Relaxed structures from a DFT study of these cases:
- C on O's site with added H near the interface of amorphous HfO2 on amorphous In3GaZn2O8
- C on O's site near the interface of amorphous HfO2 on amorphous In3GaZn2O8

They can include metastable forms and reference structures, such as a clean host or a free molecule. Learned potentials proposed many of the starting structures, and made any amorphous part.

A periodic cell (CGa10HHf40In30O159Zn20, charge +3), relaxed in r2SCAN:
261
Lattice="11 0 0 0 11 0 0 0 26.6804" pbc="T T T"
O 4.317 5.806 0.343
In 1.709 9.313 0.296
O 5.088 0.027 0.518
O 3.462 8.315 0.741
Ga 0.816 4.135 0.768
O 10.473 5.431 0.89
In 9.617 1.871 0.983
Zn 5.065 1.902 1.09
O 0.393 7.825 1.143
O 6.983 5.34 1.436
Zn 6.89 7.431 1.438
O 7.389 9.691 1.5
O 8.839 7.38 1.602
In 9.598 9.422 1.808
O 0.565 2.661 1.925
O 0.681 10.26 1.92
In 1.857 1.004 2.035
O 1.927 5.101 1.988
In 4.852 9.544 1.995
In 3.648 6.545 2.146
Zn 7.205 0.428 2.346
In 8.869 5.283 2.328
O 3.565 2.197 2.418
Ga 0.723 6.497 2.426
O 9.217 0.432 2.484
O 6.409 2.286 2.518
Zn 5.92 4.134 2.457
O 9.133 3.222 2.765
O 5.378 7.642 2.774
O 3.119 10.451 2.935
Zn 3.013 3.836 3.288
O 2.102 7.376 3.318
O 4.596 5.04 3.466
O 5.768 10.726 3.584
O 10.502 5.905 3.665
In 1.531 9.288 3.708
Zn 4.248 0.908 3.821
Zn 7.753 2.45 3.948
O 10.258 9.092 3.889
In 10.979 3.414 3.996
O 0.694 1.282 4.241
O 7.894 5.613 4.243
In 9.951 0.133 4.497
In 5.77 6.575 4.666
In 9.231 7.376 4.651
O 1.844 3.949 4.787
O 8.002 0.671 4.92
O 7.28 8.085 4.892
In 6.64 9.929 5.345
O 3.476 1.34 5.484
O 7.04 3.09 5.649
O 9.77 3.57 5.676
O 3.83 6.886 5.656
O 1.866 9.338 5.762
Ga 8.084 4.639 5.852
In 1.53 1.134 6.209
In 2.601 5.255 6.213
O 4.749 9.672 6.337
O 6.314 5.493 6.361
O 10.659 0.011 6.492
O 9.914 7.89 6.537
Ga 3.35 8.44 6.498
Zn 5.49 3.575 6.81
Ga 4.238 0.372 6.852
In 7.651 1.432 6.881
Zn 0.323 9.13 6.946
O 7.458 10.366 7.248
O 5.579 1.527 7.352
O 3.813 4.169 7.464
O 8.82 5.252 7.46
O 1.038 5.479 7.514
In 10.59 3.931 7.674
O 2.756 0.278 7.931
O 0.84 2.197 7.919
Ga 9.178 6.989 7.914
O 8.992 2.203 8.202
Zn 6.417 5.992 8.182
O 2.837 8.035 8.225
In 10.336 0.529 8.526
O 7.573 7.486 8.75
O 6.352 4.03 8.766
O 0.48 9.71 8.84
Zn 1.53 6.663 9.003
In 7.03 9.542 9.085
Zn 5.366 1.203 9.257
Zn 2.189 1.839 9.308
O 10.427 6.982 9.266
In 4.332 4.405 9.481
In 2.626 9.683 9.51
O 5.015 10.278 9.589
O 9.016 10.024 9.746
In 8.009 3.334 9.806
O 10.115 4.187 9.774
O 4.027 2.397 9.903
O 5.345 6.332 9.894
O 7.046 1.349 10.186
Ga 10.517 8.744 10.228
O 2.734 5.584 10.295
O 10.565 1.131 10.482
Ga 9.902 5.854 10.746
O 1.31 7.959 10.67
O 2.395 0.345 10.776
In 7.08 6.952 11.008
O 8.111 5.19 11.125
In 8.682 0.553 11.243
O 1.74 2.918 11.165
O 6.649 8.948 11.194
In 3.919 7.003 11.286
O 9.198 7.593 11.341
H 6.129 1.182 11.385
In 10.717 2.987 11.53
Ga 5.135 9.95 11.519
O 3.551 8.983 11.584
Zn 0.814 0.306 11.84
O 8.689 2.658 11.781
In 3.523 1.88 11.917
O 10.829 9.643 12.048
O 5.47 0.785 12.087
In 2.101 4.724 12.151
O 10.957 5.203 12.171
O 4.102 3.959 12.317
O 5.533 6.511 12.735
In 1.39 8.263 12.73
Zn 8.142 4.208 12.85
O 8.122 10.667 13.018
In 9.205 8.757 13.077
O 10.909 1.444 13.154
O 2.669 6.526 13.238
Ga 4.987 4.911 13.595
O 5.228 9.835 13.59
O 2.755 1.036 13.67
C 6.514 3.553 13.682
O 6.47 2.315 13.835
O 10.756 7.452 13.866
O 1.295 3.892 13.989
Zn 5.875 7.997 13.98
Hf 6.556 0.293 14.165
O 7.751 8.001 14.245
Zn 3.407 10.302 14.315
O 9.204 4.686 14.392
Hf 0.025 5.545 14.375
O 2.209 8.746 14.627
Zn 9.785 0.794 14.683
Hf 1.209 2 14.717
O 4.332 5.319 15.306
Hf 3.09 7.043 15.422
O 0.453 10.987 15.422
O 8.132 0.384 15.455
Zn 8.433 6.836 15.518
O 10.38 2.532 15.617
O 4.88 8.025 15.666
O 4.782 2.371 15.893
O 1.489 5.874 15.881
O 5.825 10.857 16.146
O 7.133 5.507 16.219
O 3.075 10.566 16.248
Hf 5.722 4.034 16.258
O 10.019 5.989 16.277
O 2.259 2.251 16.428
O 7.434 2.837 16.416
Hf 9.178 3.943 16.415
Hf 1.267 9.762 16.715
Hf 4.165 0.981 17.063
O 7.585 7.905 17.112
Hf 5.772 8.988 17.184
Hf 7.749 0.97 17.346
O 2.432 7.86 17.298
O 10.735 8.333 17.404
O 10.97 4.138 17.676
Hf 0.599 6.46 17.671
O 9.438 10.724 17.731
Hf 1.793 3.344 17.98
O 5.584 4.48 18.233
Hf 7.047 6.133 18.214
O 9.185 2.111 18.307
O 8.48 4.704 18.251
O 5.925 1.327 18.409
O 5.281 7.435 18.439
Hf 8.998 8.853 18.393
O 4.441 10.009 18.475
O 7.166 10.046 18.512
O 1.284 10.747 18.486
O 3.42 2.136 18.712
O 2.107 5.218 18.726
O 0.875 2.134 19.23
Hf 10.426 0.604 19.303
Hf 3.56 8.211 19.435
Hf 9.893 3.737 19.502
O 10.615 5.986 19.513
O 8.225 7.222 19.505
Hf 5.241 2.965 19.625
O 1.49 7.801 19.793
O 9.975 9.519 20.044
Hf 2.463 0.787 20.136
Hf 5.88 10.702 20.058
O 6.901 2.763 20.541
O 4.549 1.14 20.737
Hf 1.469 5.839 20.661
O 3.619 6.61 20.655
O 9.778 1.995 20.757
O 8.628 4.644 20.757
O 2.708 9.821 20.754
O 5.033 9.075 20.897
O 0.624 0.251 21.046
O 0.404 4.067 21.034
O 4.341 3.838 21.175
Hf 9.253 6.464 21.164
Hf 0.689 9.145 21.247
O 7.326 10.756 21.36
O 2.293 2.033 21.734
O 0.072 7.061 21.906
Hf 0.279 2.224 22.136
O 8.022 7.724 22.126
Hf 7.502 3.686 22.173
Hf 4.33 5.631 22.334
O 6.356 5.372 22.374
O 2.202 5.709 22.544
Hf 3.876 9.235 22.643
Hf 4.14 2.243 22.725
Hf 8.204 9.643 22.687
O 1.952 8.642 22.844
O 10.214 9.476 22.822
O 4.19 0.129 23.128
O 8.777 5.404 23.111
O 6.186 2.467 23.27
O 8.933 2.692 23.322
O 4.782 7.484 23.295
O 0.588 0.75 23.748
O 3.994 4.122 23.659
O 0.453 3.336 23.839
Hf 7.22 6.716 23.849
Hf 1.313 6.946 23.863
O 8.62 0.016 24.256
O 7.248 8.771 24.268
O 3.212 1.908 24.59
Hf 9.735 4.265 24.593
Hf 7.524 1.768 24.723
Hf 10.494 10.316 24.732
O 6.121 0.277 24.929
O 10.893 5.985 24.91
O 3.722 9.279 24.872
O 5.713 5.859 24.992
O 2.789 6.365 25.037
Hf 4.117 0.189 25.303
Hf 1.168 1.947 25.308
O 0.573 8.567 25.262
O 8.017 3.598 25.492
O 8.364 6.377 25.509
Hf 3.841 4.369 25.643
Hf 4.451 7.454 25.641
Hf 7.247 9.966 26.115
O 10.847 0.613 26.236
O 10.577 3.157 26.209
O 9.262 9.22 26.235
O 2.146 3.569 26.304
Zn 6.731 4.763 26.309
O 5.277 3.197 26.374
Hf 10.003 7.179 26.382
O 2.384 0.379 26.535
O 6.046 8.322 26.549
O 7.926 1.025 26.65

A periodic cell (CGa10HHf40In30O159Zn20, charge +3), relaxed in r2SCAN:
261
Lattice="11 0 0 0 11 0 0 0 26.6804" pbc="T T T"
O 7.927 0.975 0.02
O 4.334 5.738 0.348
In 1.749 9.272 0.303
O 5.102 0.005 0.554
Ga 0.84 4.101 0.785
O 3.49 8.26 0.767
O 10.521 5.41 0.923
In 9.638 1.838 0.994
Zn 5.079 1.892 1.093
O 0.441 7.786 1.162
O 6.983 5.316 1.459
Zn 6.928 7.41 1.452
O 7.447 9.641 1.504
O 8.88 7.355 1.604
In 9.635 9.416 1.839
O 0.586 2.626 1.939
O 0.728 10.21 1.947
In 4.872 9.505 2.004
In 1.876 0.96 2.068
O 1.943 5.038 2.056
In 3.675 6.491 2.145
Zn 7.228 0.413 2.252
In 8.886 5.277 2.32
O 3.576 2.161 2.412
Ga 0.753 6.466 2.446
O 9.245 0.426 2.542
Zn 5.95 4.117 2.526
O 6.402 2.259 2.553
O 9.133 3.211 2.745
O 5.403 7.604 2.793
O 3.163 10.416 2.991
Zn 3.021 3.771 3.314
O 2.145 7.316 3.363
O 4.585 5.002 3.524
O 5.846 10.691 3.57
O 10.532 5.884 3.693
In 1.58 9.241 3.75
Zn 4.339 0.89 3.795
Zn 7.816 2.326 3.934
In 10.968 3.417 3.949
O 10.309 9.098 3.917
O 0.75 1.288 4.245
O 7.906 5.652 4.2
In 10.028 0.133 4.586
In 5.813 6.599 4.665
In 9.286 7.378 4.688
O 1.848 3.779 4.868
O 8.09 0.668 5.03
O 7.326 8.085 4.982
O 3.65 1.469 5.449
In 6.708 9.96 5.359
O 7.084 3.041 5.594
O 9.777 3.624 5.633
Ga 8.084 4.632 5.773
O 3.908 6.906 5.756
O 1.901 9.219 5.809
In 2.627 5.277 6.118
In 1.656 1.561 6.169
O 6.296 5.405 6.289
Zn 5.415 3.477 6.447
O 4.779 9.749 6.37
O 9.953 8.109 6.524
Ga 3.43 8.483 6.531
O 10.826 0.201 6.58
Ga 4.307 0.477 6.868
In 7.65 1.482 7.026
Zn 0.374 9.328 6.983
O 3.799 4.003 7.223
O 8.84 5.47 7.288
O 0.958 5.635 7.251
O 7.458 10.41 7.267
O 5.591 1.614 7.488
In 10.534 4.076 7.627
O 2.741 0.49 7.818
Ga 9.168 7.192 7.851
O 0.916 2.45 7.976
O 9.129 2.362 8.126
Zn 6.657 5.973 8.066
O 2.921 8.157 8.352
In 10.459 0.734 8.595
O 6.575 4.049 8.697
Zn 1.327 6.79 8.711
O 7.575 7.599 8.689
O 0.559 9.766 8.957
In 7.001 9.644 9.093
In 4.562 4.331 9.151
O 10.403 7.158 9.24
Zn 2.149 2.182 9.445
In 2.696 10.075 9.375
Zn 5.424 1.317 9.503
O 2.861 5.396 9.648
O 4.912 10.392 9.555
O 10.072 4.394 9.733
O 5.409 6.34 9.653
O 9.018 10.128 9.738
O 7.286 1.318 9.84
In 8.143 3.35 9.855
O 4.043 2.534 10.037
In 3.706 7.292 10.233
Ga 10.318 8.844 10.159
O 10.485 1.29 10.592
O 2.3 0.568 10.758
Ga 9.693 5.908 10.783
O 1.506 7.204 10.76
In 6.891 6.979 11.066
O 6.516 9.001 11.086
O 7.938 5.212 11.241
In 8.575 0.615 11.291
O 1.696 3.069 11.323
In 1.698 5.114 11.325
O 9.062 7.641 11.277
O 3.381 9.021 11.373
Ga 5.015 9.993 11.531
Zn 0.73 0.231 11.786
O 8.599 2.714 11.932
O 10.997 9.426 11.874
In 3.49 1.88 12.038
In 10.683 2.95 12.081
O 5.345 0.73 12.155
O 10.757 5.187 12.182
H 6.303 2.692 12.299
O 5.251 6.708 12.513
In 1.571 8.106 12.634
O 4.611 3.68 12.76
Zn 7.797 4.244 13.011
O 8.118 10.589 13.03
C 5.938 3.273 13.148
O 2.459 5.99 13.114
In 9.285 8.677 13.084
O 10.787 1.128 13.245
Ga 4.214 5.419 13.287
O 5.176 9.728 13.6
O 2.646 0.925 13.718
O 10.874 7.428 13.794
Zn 5.867 7.925 13.941
O 0.885 3.597 14.019
O 7.759 7.669 14
Hf 6.397 0.265 14.082
O 5.816 2.327 14.237
Hf 0.069 5.478 14.332
O 9.161 4.532 14.368
O 2.517 8.471 14.442
Zn 3.386 10.245 14.413
Zn 9.658 0.46 14.794
Hf 1.07 1.76 14.829
O 4.388 5.344 15.128
O 7.95 0.139 15.501
Zn 8.327 6.727 15.519
O 0.389 10.728 15.453
O 10.229 2.186 15.75
Hf 5.816 3.856 15.721
Hf 3.172 7.045 15.651
O 4.983 8.002 15.693
O 1.533 5.821 15.842
O 5.565 0.022 16.031
O 7.011 5.397 16.243
O 10.021 5.919 16.166
O 2.947 10.49 16.322
O 2.294 2.11 16.418
O 7.455 2.735 16.352
Hf 9.212 3.815 16.357
Hf 1.174 9.714 16.94
O 4.692 2.969 16.992
O 7.612 7.913 17.052
Hf 4.101 0.922 17.171
Hf 5.809 9.004 17.202
O 2.404 7.866 17.349
Hf 7.767 0.939 17.369
O 10.708 8.214 17.461
O 0.032 4.063 17.565
Hf 0.53 6.311 17.617
O 9.503 10.69 17.748
Hf 1.868 3.271 17.977
O 8.591 4.665 18.146
Hf 7.098 6.021 18.235
O 5.956 1.253 18.45
O 9.127 2.066 18.389
O 5.249 7.56 18.417
Hf 8.977 8.817 18.415
O 7.181 10.042 18.493
O 4.42 10.118 18.478
O 1.24 10.742 18.622
O 2.096 5.16 18.699
O 3.32 2.009 18.853
O 5.762 4.792 18.875
O 0.788 2.171 19.23
Hf 10.377 0.592 19.395
Hf 5.237 3.015 19.484
Hf 9.954 3.704 19.48
O 10.638 5.905 19.485
O 8.268 7.187 19.504
Hf 3.594 8.242 19.506
O 1.512 7.801 19.851
O 9.957 9.496 20.082
Hf 5.894 10.774 20.104
Hf 2.44 0.765 20.273
O 6.798 2.583 20.566
Hf 1.494 5.828 20.649
O 3.641 6.582 20.615
O 8.586 4.586 20.669
O 4.502 1.066 20.823
O 9.732 2.019 20.816
O 2.691 9.802 20.835
O 5.026 9.093 20.9
O 0.568 0.246 21.127
O 0.381 4.071 21.082
O 4.314 3.753 21.153
Hf 9.264 6.382 21.167
Hf 0.675 9.111 21.288
O 7.36 10.697 21.389
O 2.257 2.028 21.83
O 0.079 7.017 21.895
Hf 7.532 3.552 22.095
O 8.04 7.653 22.128
Hf 0.237 2.233 22.201
Hf 4.383 5.55 22.25
O 6.401 5.255 22.397
O 2.25 5.687 22.522
Hf 4.166 2.215 22.716
Hf 3.884 9.192 22.683
Hf 8.216 9.567 22.715
O 1.956 8.602 22.887
O 10.22 9.415 22.871
O 8.838 5.337 23.071
O 4.179 0.091 23.179
O 6.213 2.413 23.299
O 4.791 7.417 23.278
O 8.954 2.638 23.354
O 4.031 4.107 23.64
O 0.582 0.732 23.791
Hf 7.266 6.616 23.841
O 0.463 3.33 23.892
Hf 1.355 6.884 23.865
O 7.272 8.676 24.294
O 8.621 10.95 24.299
O 3.245 1.908 24.629
Hf 9.725 4.258 24.63
Hf 7.533 1.732 24.747
Hf 10.511 10.278 24.764
O 10.942 5.945 24.937
O 3.76 9.232 24.902
O 6.142 0.22 24.956
O 5.766 5.829 25.022
O 2.816 6.316 25.057
Hf 4.137 0.164 25.32
Hf 1.184 1.921 25.336
O 0.597 8.527 25.288
O 8.038 3.542 25.545
O 8.446 6.267 25.49
Hf 3.858 4.308 25.621
Hf 4.487 7.395 25.639
Hf 7.279 9.905 26.114
O 10.595 3.131 26.238
O 10.86 0.578 26.275
O 2.169 3.543 26.332
Zn 6.731 4.7 26.344
O 9.294 9.172 26.251
O 5.31 3.144 26.351
Hf 10.055 7.154 26.392
O 2.401 0.336 26.549
O 6.055 8.294 26.587

A periodic cell (CGa10HHf40In30O159Zn20, charge +3), relaxed in r2SCAN:
261
Lattice="11 0 0 0 11 0 0 0 26.6804" pbc="T T T"
O 4.325 5.735 0.343
In 1.727 9.26 0.29
O 5.081 -0.001 0.525
O 3.472 8.254 0.741
Ga 0.836 4.084 0.755
O 10.508 5.39 0.906
In 9.629 1.826 0.959
Zn 5.049 1.876 1.068
O 0.41 7.778 1.141
O 6.976 5.294 1.429
Zn 6.904 7.386 1.434
O 7.434 9.636 1.481
O 8.855 7.331 1.587
In 9.618 9.382 1.809
O 0.557 2.615 1.909
O 0.7 10.203 1.93
In 1.855 0.955 2.028
O 1.925 5.026 2.032
In 4.854 9.495 1.971
In 3.647 6.487 2.13
Zn 7.214 0.411 2.237
In 8.864 5.258 2.313
O 3.545 2.171 2.385
Ga 0.725 6.449 2.421
O 9.228 0.401 2.489
O 6.375 2.249 2.528
Zn 5.908 4.105 2.468
O 9.106 3.193 2.735
O 5.381 7.596 2.772
O 3.134 10.41 2.951
Zn 3.003 3.772 3.328
O 2.111 7.315 3.327
O 4.573 4.998 3.49
O 5.81 10.689 3.532
O 10.506 5.868 3.674
In 1.558 9.236 3.728
Zn 4.308 0.893 3.751
Zn 7.747 2.382 3.939
In 10.945 3.423 3.939
O 10.276 9.069 3.907
O 0.682 1.296 4.212
O 7.879 5.623 4.213
In 9.968 0.119 4.512
In 5.771 6.564 4.647
In 9.244 7.357 4.674
O 1.822 3.819 4.863
O 7.285 8.062 4.942
O 8.029 0.665 4.961
In 6.668 9.935 5.309
O 3.521 1.435 5.381
O 7.022 3.061 5.628
O 9.74 3.61 5.618
O 3.852 6.875 5.718
Ga 8.046 4.623 5.802
O 1.876 9.207 5.791
In 1.551 1.443 6.139
In 2.577 5.256 6.186
O 6.272 5.447 6.326
O 4.744 9.746 6.294
O 10.745 0.091 6.501
Ga 3.414 8.459 6.505
O 9.897 7.966 6.561
Zn 5.44 3.559 6.744
Ga 4.243 0.466 6.76
In 7.618 1.435 6.944
Zn 0.323 9.207 6.938
O 7.452 10.356 7.222
O 5.554 1.569 7.376
O 3.77 4.157 7.439
O 8.764 5.335 7.394
O 0.921 5.518 7.38
In 10.466 3.968 7.636
O 2.729 0.493 7.799
O 0.815 2.33 7.924
Ga 9.086 7.075 7.899
O 9.049 2.309 8.109
Zn 6.454 5.981 8.13
O 3.014 8.188 8.324
In 10.326 0.582 8.511
O 7.487 7.527 8.736
O 6.355 4.041 8.752
O 0.555 9.754 8.869
Zn 1.179 6.448 9.006
In 7.008 9.618 9.071
Zn 5.398 1.25 9.341
Zn 2.114 2.094 9.328
O 10.269 6.981 9.313
In 2.675 10.055 9.324
In 4.369 4.424 9.449
O 4.894 10.351 9.598
O 7.256 1.182 9.694
O 9.076 9.957 9.699
O 4.004 2.44 9.839
In 7.969 3.318 9.819
O 9.991 4.22 9.815
O 5.284 6.368 9.81
O 2.638 5.505 10.063
In 3.561 7.407 10.241
Ga 10.533 8.73 10.198
O 10.416 1.169 10.493
O 1.311 7.732 10.617
O 2.379 0.473 10.803
Ga 9.658 5.821 10.858
In 6.957 6.997 11.048
O 6.612 9.074 11.121
In 8.5 0.48 11.172
O 1.647 2.934 11.165
O 7.894 5.114 11.271
O 9.074 7.562 11.4
In 10.581 2.984 11.6
O 3.505 9.001 11.567
Ga 5.095 10.061 11.578
Zn 0.73 0.307 11.713
In 3.652 1.947 11.839
O 8.497 2.583 11.843
In 1.986 4.803 11.963
O 10.934 9.558 11.974
O 5.48 0.858 12.187
O 4.075 4.072 12.189
O 10.847 5.164 12.175
In 1.59 8.279 12.632
O 5.766 6.683 12.778
O 8.248 10.659 13.028
O 0.02 1.424 13.142
Zn 7.776 3.837 13.149
In 9.314 8.713 13.109
Ga 4.451 5.548 13.159
O 2.753 6.475 13.174
O 5.256 9.852 13.62
O 2.992 1.222 13.778
O 10.92 7.433 13.775
O 1.25 3.948 13.937
Hf 6.63 0.355 14.131
Zn 6.005 8.092 14.05
H 3.716 1.688 14.248
O 9.078 4.627 14.4
Hf 10.963 5.545 14.35
O 7.878 8.067 14.36
Zn 3.589 10.236 14.503
Zn 9.865 0.639 14.613
O 2.276 8.789 14.607
C 6.739 2.597 14.657
Hf 1.149 2.107 14.753
O 5.266 2.184 15.031
O 4.3 5.41 15.019
O 0.573 0.026 15.418
O 8.233 0.297 15.44
Hf 3.083 7.133 15.456
O 10.399 2.49 15.589
Zn 8.326 6.789 15.632
O 4.894 8.078 15.683
O 1.485 5.939 15.823
Hf 5.592 4.172 15.867
O 7.354 2.743 16.005
O 2.526 2.435 16.232
O 9.996 5.943 16.234
O 5.917 10.899 16.152
O 3.158 10.75 16.333
Hf 9.222 3.909 16.413
O 6.921 5.517 16.377
Hf 1.352 9.799 16.757
Hf 4.379 1.229 16.958
O 7.63 7.948 17.147
Hf 5.827 8.997 17.227
Hf 7.815 0.828 17.32
O 2.483 7.917 17.279
O 4.674 3.454 17.417
O 10.799 8.307 17.376
O 0.117 4.125 17.552
Hf 0.63 6.418 17.658
O 9.53 10.698 17.707
Hf 1.999 3.341 17.938
O 9.15 2.156 18.13
O 8.563 4.669 18.16
O 5.986 1.345 18.332
Hf 7.073 6.098 18.406
O 5.297 7.455 18.427
Hf 9.071 8.819 18.385
O 4.532 9.996 18.517
O 7.254 10.086 18.52
O 1.301 10.712 18.514
O 3.361 1.888 18.686
O 2.174 5.208 18.695
O 0.862 2.171 19.108
Hf 10.48 0.594 19.283
Hf 10.016 3.714 19.422
O 5.953 4.887 19.368
Hf 5.265 3.055 19.526
O 10.666 5.896 19.472
O 8.35 7.217 19.542
Hf 3.631 8.214 19.456
O 1.514 7.76 19.758
O 10.024 9.516 20.027
Hf 5.918 10.762 20.081
Hf 2.503 0.721 20.157
O 6.841 2.483 20.546
O 9.796 1.986 20.666
O 8.67 4.537 20.683
Hf 1.529 5.813 20.651
O 3.64 6.603 20.652
O 4.524 1.081 20.754
O 2.72 9.762 20.767
O 5.076 9.083 20.91
O 0.62 0.226 21.029
O 0.447 4.032 21.023
O 4.261 3.723 21.158
Hf 9.304 6.35 21.189
Hf 0.709 9.098 21.234
O 7.36 10.668 21.396
O 2.277 1.973 21.75
O 0.118 7.001 21.871
Hf 0.276 2.183 22.122
Hf 7.527 3.522 22.052
O 8.052 7.615 22.124
Hf 4.4 5.529 22.249
O 6.41 5.217 22.408
O 2.26 5.659 22.53
Hf 3.912 9.161 22.647
Hf 4.153 2.186 22.696
Hf 8.222 9.533 22.695
O 1.976 8.582 22.839
O 10.238 9.402 22.815
O 4.19 0.065 23.133
O 8.853 5.332 23.065
O 6.207 2.379 23.261
O 8.955 2.604 23.274
O 4.813 7.387 23.276
O 4.04 4.079 23.638
O 0.589 0.701 23.736
O 0.467 3.285 23.825
Hf 7.26 6.593 23.834
Hf 1.362 6.88 23.853
O 7.273 8.653 24.28
O 8.629 10.921 24.267
O 3.227 1.865 24.588
Hf 9.745 4.215 24.572
Hf 7.536 1.697 24.691
Hf 10.521 10.254 24.72
O 6.141 0.195 24.929
O 10.937 5.921 24.904
O 3.765 9.21 24.867
O 5.757 5.805 25.02
O 2.813 6.306 25.05
Hf 4.133 0.134 25.288
Hf 1.183 1.898 25.29
O 0.602 8.507 25.256
O 8.041 3.515 25.47
O 8.426 6.252 25.487
Hf 3.859 4.309 25.615
Hf 4.487 7.383 25.625
Hf 7.283 9.888 26.092
O 10.856 0.562 26.225
O 10.597 3.115 26.195
O 9.295 9.148 26.223
O 5.302 3.141 26.344
O 2.164 3.52 26.297
Zn 6.755 4.667 26.311
Hf 10.04 7.121 26.365
O 2.39 0.314 26.518
O 6.045 8.288 26.572
O 7.927 0.965 26.656
